Computed values

crystal & space group & system & theory & remark & result \\
\hline
cubic diamond (carbon) & - & substitutional Ba impurity ($\mathrm{Ba_{C}}$), charge state -2, free-carrier scattering neglected, defect concentration 1 × 10²⁰ cm⁻³ & r2SCAN + T-matrix and Boltzmann transport & this method missed its lab check on dopants that give free carriers & average phonon-defect scattering rate at 4 THz due to force-constant changes only 1.4 ns⁻¹; average phonon-defect scattering rate at 6 THz due to force-constant changes only 8.8 ns⁻¹; average phonon-defect scattering rate at 8 THz due to force-constant changes only 42 ns⁻¹; average phonon-defect scattering rate at 12 THz due to force-constant changes only 380 ns⁻¹; average phonon-defect scattering rate at 16 THz due to force-constant changes only 190 ns⁻¹; average phonon-defect scattering rate at 24 THz due to force-constant changes only 180 ns⁻¹ \\
a-InGaZnO (In:Ga:Zn = 1:4:1) & - & O atom (bonded to 1 In, 1 Ga and 1 Zn at 1.80 to 2.09 Å), sample 7, generated by quenching, no defect introduced & LAK on r2SCAN geometries & such values missed their lab check; a learned potential made the glass & ¹⁷O quadrupole coupling C_Q (eQV_zz/h) -5.30 MHz \\
GaSb:Ge (F-43m, N_Ge = 2.7×10²⁰ cm⁻³, 1.56% of Sb sites) & - & ordered neutral dopants, r2SCAN+rVV10 lattice parameters of the pristine host, spin-orbit coupling neglected & DFT-r2SCAN & not checked against measurements & p/N$_A$ 1 \\
HZO & Pc & pair made of a C substitutional on O and a Sc substitutional on Hf ($\mathrm{C_{O}}$–$\mathrm{Sc_{Hf}}$), polar orthorhombic phase, Hf and Zr in alternate (001) planes, charge 0, spin 1/2, on the O site with 2 Hf and 1 Zr at a mean 2.11 Å, about C1 symmetry, nucleus: Zr with 6 O at 2.04 to 2.34 Å and 1 C at 2.36 Å, 2.36 Å from the atom with the most spin & DFT-HSE06 & this charge is never the stable one; the isotropic part lacks core polarization & axial hyperfine parameter b of ⁹¹Zr (defined by A∥ = a + 2b) -8.89 MHz \\
gas-phase ion-pair formation e⁻ + W(NtBu)(NMe2)2 → W(NtBu)(NMe2)⁻ + NMe2⁺ (rearranged) + e⁻ & - & - & B2GP-PLYP-D3(BJ)//ωB97X-D3(BJ) & not checked against measurements; a ground state's spin is unsure & thermochemical threshold E$_{th}$(0 K) 9.03 eV \\
ruthenium monosilicide & Pm-3m & Ir dissolved, chemical potentials bounded by the elemental phases or spontaneous vacancy formation, competing compounds not considered & DFT-r2SCAN & this method missed its lab check; this route is in doubt & equilibrium E$_a$ for Ru-vacancy-assisted diffusion from the ground-state site, Ru-rich 4.85 eV; equilibrium E$_a$ for Si-vacancy-assisted diffusion from the ground-state site, Ru-rich 5.00 eV; equilibrium E$_a$ for Ru-vacancy-assisted diffusion from the ground-state site, Si-rich 4.58 eV; equilibrium E$_a$ for Si-vacancy-assisted diffusion from the ground-state site, Si-rich 5.81 eV \\
splitting of surface-bound MoO$_2$Cl$_2$ into adsorbed MoO$_2$Cl and one chlorine adatom on the silicon-terminated (110) face of Mo$_3$Si precovered with 14.8 hydrogen atoms per square nanometer & - & lateral cell area: 1.35 nm² & RPBE//rev-vdW-DF2 & the layer rearranges into a higher form than its reference, and a lower one may exist & apparent activation energy relative to the gas-phase reactant -0.16 eV; TS energy shift, covered minus clean surface, gas-referenced 0.82 eV \\
TiAlN$_2$ & I4$_1$/amd & vanadium substitutional on Al, alloy with an ordered atomic arrangement & RPBE on r2SCAN geometries & - & magnetic moment on the V atom 0 Bohr magnetons \\